First-principles data

gas-phase dissociation SnH(NMe2)⁺ → SnH + NMe2⁺; ωB97M-V//ωB97X-D3(BJ) (remark: not checked against measurements; a ground state's spin is unsure; the ion is taken intact, though it has a lower isomer); dissociation energy at 0 K: 3.74 eV
sphalerite-structure AlN:(Be,Hf) with 16.7 at.% Be and 16.7 at.% Hf relative to all cations, fully relaxed, single Al$_{32}$Be$_8$Hf$_8$N$_{48}$ SQS; HSE06 on r2SCAN+rVV10 geometries (remark: not checked against measurements); highest occupied level relative to that of the wurtzite phase, aligned at the anions: -0.49 eV; conduction band minimum relative to that of the wurtzite phase, anion-aligned: -0.64 eV
a-InGaZnO$_4$ obtained at a quenching rate of 270 K ps⁻¹, O atom (of a hydroxyl; neighbours Ga at 1.92 Å (which has 5 O), Zn at 2.01 Å (4 O), In at 2.50 Å (5 O); H at 0.971 Å; 0.97 Å from the defect) at interstitial H (charge -1; as a hydroxyl; nearest metals Zn at 2.4 Å, Ga at 2.4 Å, Ga at 2.5 Å, In at 2.7 Å and Zn at 2.7 Å); LAK on r2SCAN geometries (remark: such values missed their lab check; a learned potential made the glass; the structure isn't a minimum in HSE06; it may ionize in a larger cell; metals trap two of the electrons, and in HSE06 such forms are almost never as stable as charge +1); NQCC C_Q for ¹⁷O: 6.70 MHz; EFG asymmetry parameter η: 0.85
clean TiN(100), reaction Mo(PhEt)2 → C16H19Mo* + H* (by C-H scission, on the surface's metal atoms; Mo(PhEt)2 = bis(ethylbenzene)molybdenum) at a full inhibitor layer of pyridine (bound by pyridine → C5H4N* + ½ H2; 4.5 per nm²), A = 1.78 nm² per cell; rev-vdW-DF2//r2SCAN+rVV10 (remark: not checked against measurements; a structure isn't fully relaxed; its electronic state is in doubt; other bonds change too; the inhibitors move aside, over an unknown barrier); ΔE‡ relative to the separated reactants: 2.07 eV; TS energy on the inhibited surface relative to that on the uninhibited surface, each at its best site: 1.89 eV
Mo(110) with half a monolayer of O adsorbed at three-fold hollows in a (2×1) pattern, surface Mo atom (bonded to O and 10 Mo, and to O of the adsorbate; 1.1 Å below the adsorbate-free surface's top heavy atom) beside intact adsorbed Mo(CO)6, adsorption density 0.89 nm⁻²; r2SCAN on r2SCAN+rVV10 geometries (remark: at best metastable, as a reacted form is lower); Bader charge on Mo in the ground state: 0.47 e; Bader atomic charge q(Mo) in the core-hole final state, hole charge counted: 0.03 e
Rh(C$_2$H$_5$)(PF$_3$)$_2$* → Rh(C$_2$H$_4$)(PF$_3$)$_2$* + H* on Al/Rh-terminated RhAl(110); optB88-vdW//rev-vdW-DF2 (remark: the same calculation in rev-vdW-DF2 missed its lab check); activation energy (E$_a$) relative to the adsorbed reactant state: 0.86 eV
amorphous In-Ga-Zn oxide (In:Ga:Zn = 1:3:2), O atom (of a hydroxyl; neighbours Zn at 2.03 Å (which has 5 O), In at 2.11 Å (6 O), Zn at 2.23 Å (6 O); H at 0.967 Å; 0.97 Å from the defect) at interstitial H (charge +1; as a hydroxyl; nearest metals Zn at 2.4 Å, In at 2.4 Å, Zn at 2.5 Å, Zn at 2.7 Å and Zn at 2.7 Å); LAK with a full core hole on r2SCAN geometries (remark: such values missed their lab check; a learned potential made the glass); oxygen K-edge absorption threshold shift ΔE relative to the same atom in the absence of the defect: 1.53 eV; ΔE$_{centroid}$ (O K-edge XAS, relative to the same atom without the defect): 0.80 eV
(101)-oriented alpha-cristobalite SiO$_2$ with a silanol number of 4.9 OH/nm2 (all single silanols), reaction O-H* + SiH2(NEt2)2 → O-SiH(NEt2)2* + H2 (first ligand exchange), in-plane supercell area of 1.63 nm²; rev-vdW-DF2//r2SCAN+rVV10 (remark: not checked against measurements); ΔE$_{ads}$ of the pre-reaction complex (negative when bound): -0.96 eV; reaction energy after byproduct desorption, relative to the separated reactants: -1.77 eV; ΔE from infinitely separated reactants to infinitely separated products for the best of the sites tested: -1.83 eV; reaction energy ΔE from non-interacting reactants to adsorbed products, desorption not included: -1.72 eV; energy change on desorption of the product molecule (adsorbed → gas): -0.06 eV
Ga_Si in Mo$_3$Si(110) (Si termination, depth 3.2 Å); r2SCAN+rVV10 on rescaled rev-vdW-DF2 geometries (remark: the same calculation in rev-vdW-DF2 missed its lab check on pure metals); substitution energy of Ga for Si (Ga referenced to gas-phase GaH$_3$ minus 3/2 H$_2$, Si to solid Si): -1.05 eV
amorphous Al2SiO5, one He atom, at one cell's bottleneck, in a ring of 3 Al, 3 Si and 6 O atoms, centred 1.71 Å from the nearest atom of the undisturbed glass, closest contact He to O 2.24 Å; transition-state theory on r2SCAN+rVV10 (remark: not checked against measurements; a learned potential made the glass; uncertain by an order of magnitude or more; a real film may be far more permeable); decadic logarithm of the gas permeability coefficient in mol·m⁻¹·s⁻¹·Pa⁻¹ for that cell at infinite dilution and 25 °C: -25.7; decadic logarithm of the gas permeability coefficient in mol·m⁻¹·s⁻¹·Pa⁻¹ for that cell at infinite dilution and 200 °C: -21.1; decadic logarithm of the gas permeability coefficient in mol·m⁻¹·s⁻¹·Pa⁻¹ for that cell at infinite dilution and 400 °C: -18.8; decadic logarithm of the gas permeability coefficient in mol·m⁻¹·s⁻¹·Pa⁻¹ for that cell at infinite dilution and 900 °C: -16.4
an isolated pair of neutral He and In atoms, lowest electronic state found, spin-unrestricted; scalar-relativistic r2SCAN; spin-squared expectation value ⟨S²⟩ at 1.3 Å: 0.76; spin-squared expectation value ⟨S²⟩ at 1.4 Å: 0.76; spin-squared expectation value ⟨S²⟩ at 1.5 Å: 0.76; spin-squared expectation value ⟨S²⟩ at 1.6 Å: 0.76; spin-squared expectation value ⟨S²⟩ at 1.8 Å: 0.76; spin-squared expectation value ⟨S²⟩ at 2 Å: 0.76
a single Rh adatom at a B step (with a triangular microfacet), with Ti in every second site of its edge, of Rh(111); RPBE (remark: the same calculation in r2SCAN+rVV10 missed its lab check on metal adatoms; the adatom is metastable, as it's lower once it enters or rearranges the surface; the added element's arrangement is assumed); adatom adsorption energy at the lower step edge, referenced to the isolated atom (negative if bound): -4.621 eV
surface reaction CH₃C(N)(O)N_ads → CH₃C(O)N_ads + N_ads on single-crystal Cu(111); r2SCAN+rVV10//rev-vdW-DF2 (remark: the same calculation in rev-vdW-DF2 missed its lab check); activation energy (E$_a$) relative to the adsorbed reactant state: 0.25 eV
Si(100)-(2×1), with one OH and one H on each dimer, and every OH on the same side of the row, band of the antisymmetric C-H stretch of CH3 bonded to Si (6 modes per cell) at the reacting site after the step O-H* + SiMe3(NMe2) → O-SiMe3* + HNMe2, 1.2 nm² cell; rev-vdW-DF2 (remark: the product may have lower forms); bond length averaged over the stretching bonds: 1.103 angstrom
amorphous In-Zn oxide (In:Zn = 1:1), O atom (of a hydroxyl; neighbours In at 2.15 Å (which has 6 O), In at 2.16 Å (5 O), In at 2.64 Å (6 O); H at 0.970 Å; 0.97 Å from the defect) at interstitial H (charge +1; as a hydroxyl; nearest metals In at 2.5 Å, In at 2.6 Å, In at 2.9 Å, In at 3.2 Å and Zn at 3.2 Å); LAK with a full core hole on r2SCAN geometries (remark: such values missed their lab check; a learned potential made the glass; includes a lasting rearrangement of the glass); oxygen K-edge absorption threshold shift ΔE relative to the same atom in the absence of the defect: 2.22 eV; ΔE$_{centroid}$ (O K-edge XAS, relative to the same atom without the defect): 0.90 eV
wurtzite AlN with 16.7% Zn and 16.7% Zr on the cation sublattice, (0001) layer biaxially strained by 0%, one quasi-random Al$_{32}$Zn$_8$Zr$_8$N$_{48}$ structure, one polar domain; DFT-r2SCAN (remark: not checked against measurements); stiffness tensor element c$_{11}$: 313 GPa; stiffness tensor element c$_{12}$: 140 GPa; stiffness tensor element c$_{13}$: 120 GPa; stiffness tensor element c$_{33}$: 266 GPa; stiffness tensor element c$_{44}$: 93 GPa